- LaHf2Ga2 (space group I4/mmm): SG4 volume per atom 22.5 Å³ per atom
- orthorhombic PNO (space group I2<sub>1</sub>2<sub>1</sub>2<sub>1</sub>, No. 24): DFT-LDA calculated energy gap 4.97 eV
- cubic intermetallic Ni<sub>5</sub>Al<sub>3</sub> (space group Im-3m, No. 229): DFT (PBEsol) (remark: without LO-TO splitting) maximum zone-center phonon frequency (no LO-TO splitting) 383 cm⁻¹
- monoclinic Mn<sub>2</sub>FeCoHfZrSi<sub>4</sub> (space group P2, No. 3): r2SCAN meta-GGA mean density of states in a window of roughly ±0.4 eV centred on E<sub>F</sub> 0.512 states/eV per atom, spin polarization P close to the Fermi level 4.34 %, highest Γ-point phonon frequency of the simulation cell 510.2 cm⁻¹, highest spin magnetic moment among all atomic sites 2.943 Bohr magnetons, Mn<sub>2</sub>Fe<sub>2</sub>HfZrSi<sub>4</sub>–Mn<sub>2</sub>Co<sub>2</sub>HfZrSi<sub>4</sub> mixing energy (C222 endmembers as reference) -34.35 meV per atom
- rhombohedral strontium hafnate (space group R3c, No. 161), cell parameters taken from CaHfO<sub>3</sub>: DFT (PBEsol) lowest zone-centre optic mode frequency (negative when imaginary) -86.90 cm⁻¹, ε<sub>∞</sub> (isotropic average) 4.484, orientationally averaged refractive index in the long-wavelength limit 2.118, optical anisotropy Δn (n<sub>e</sub> − n<sub>o</sub>) -0.001
- Cd2NiRh (space group P4/mmm, No. 123): HSE06 hybrid DFT (remark: without LO-TO splitting) maximum zone-center phonon frequency (no LO-TO splitting) 219 cm⁻¹
- tetragonal magnesium mercury nitride Mg<sub>2</sub>HgN<sub>2</sub> (space group I4/mmm, No. 139): PET-OMat-S (machine-learned potential) lowest zone-centre optic mode frequency (negative when imaginary) 111.5 cm⁻¹
- GaAsSiO (space group P4/nmm): r2SCAN meta-GGA mass density 4.592 g/cm³, average nearest-neighbor distance 2.218 Å, a-axis lattice constant 3.537 Å, unit-cell edge length c 10.91 Å, mean bond length between the Ga site and its 4 nearest neighbours 1.975 Å
- cubic intermetallic Hf<sub>2</sub>RuAu (space group Fm-3m, No. 225), cell parameters taken from Hf<sub>2</sub>RuCu: r2SCAN+D3(BJ)+SOC calculated energy gap 0.00 eV
- tetragonal cadmium mercury telluride CdHgTe<sub>2</sub> (space group P-4m2, No. 115), P = 8 GPa: r2SCANh calculated energy gap 1.15 eV
- trigonal nickel gallate (space group P-3m1, No. 164): rVV10 incompressibility 105 GPa
- zinc silicate-II: HSE06 hybrid DFT calculated lowest direct bandgap 4.761 eV [lab value: Zn2SiO4 (willemite, R-3): band gap = 5.4 eV]
- rhombohedral BaSeSO<sub>6</sub> (space group R3, No. 146), ε<sub>biax</sub> = -0.8% in the (0001) plane: HSE06+D3 (remark: without LO-TO splitting) maximum zone-center phonon frequency (no LO-TO splitting) 1264 cm⁻¹
- tetragonal intermetallic CuAg (space group I4<sub>1</sub>/amd, No. 141): DFT-LDA mean density of states in a window of roughly ±0.2 eV centred on E<sub>F</sub> 0.278 states/eV per atom, average Fermi velocity 11.82 10⁵ m/s, c<sub>11</sub> 168.8 GPa, c<sub>12</sub> 169.5 GPa, c<sub>13</sub> 142.9 GPa, c<sub>33</sub> 201.1 GPa
- Ba2AlBiO6 (space group Fm-3m): SevenNet-0 (machine-learned potential) volume per atom 14.1 Å³ per atom
- rhombohedral strontium gold silicide Sr<sub>2</sub>Au<sub>3</sub>Si (space group R-3m, No. 166): r2SCAN meta-GGA mass density 9.992 g/cm³, average nearest-neighbor distance 2.922 Å, a-axis lattice constant 5.888 Å, unit-cell edge length c 13.19 Å, mean bond length between the Si site and its 6 nearest neighbours 2.779 Å